Computed values

[WC] Lu6TeSSe [Cm, #8] (remark: doubtful: it includes the strain energy of another functional's geometry): formation enthalpy = -0.98 eV atom⁻¹
[DFT (r2SCAN)] Cu2DyLaSi2 [P-3m1, #164]: formation enthalpy = -0.67 eV atom⁻¹
[DFT (PBEsol)] Ti3Ba4O10 [I4/mmm, #139]: formation enthalpy = -3.21 eV atom⁻¹
[DFT (r2SCAN)] WHfZr2N4 [C2/m, #12]: formation enthalpy = -1.52 eV atom⁻¹
[DFT (PBEsol)] AlAg2NaH6 [Fm-3m, #225]: formation enthalpy = 0.41 eV atom⁻¹
[PET-OMat-S (machine-learned potential)] NaScTe2 [R-3m]: formation enthalpy = -1.19 eV atom⁻¹
[SevenNet-0 (machine-learned potential)] Zn5PbSe6 [P3m1, #156]: formation enthalpy = -0.66 eV atom⁻¹
[r2SCAN+rVV10] ordered Sn0.5Ge1.5O3 [R3, #146]: formation enthalpy = -1.60 eV atom⁻¹
[DFT (PBEsol)] Pt7Zr2 [C2/m, #12]: formation enthalpy = -0.75 eV atom⁻¹
[SevenNet-l3i5 (machine-learned potential)] silver oxide [Imma, #74]: formation enthalpy = 0.01 eV atom⁻¹ [measured: Ag2O (Pn-3m): formation enthalpy = -31.1 kJ/mol, or -0.107 eV/atom (298.15 K)]
[TM] Pt3Rh2 [R-3m, #166]: formation enthalpy = -0.01 eV atom⁻¹
[revTPSS] Sb2GaP2As [I4mm, #107]: formation enthalpy = 0.07 eV atom⁻¹
[DFT (r2SCAN)] Ti5N4 [R-3m, #166]: formation enthalpy = -1.78 eV atom⁻¹
[r2SCAN+SOC] Zn4SnS3Se2 [Imm2, #44] (remark: doubtful: it includes the strain energy of another functional's geometry): formation enthalpy = -0.72 eV atom⁻¹
[DFT (PBEsol)] Ca8Hg6AlCd [Cmmm]: formation enthalpy = -0.54 eV atom⁻¹
[DFT (r2SCAN)] AgCuHgPbS4 [I-4]: formation enthalpy = -0.25 eV atom⁻¹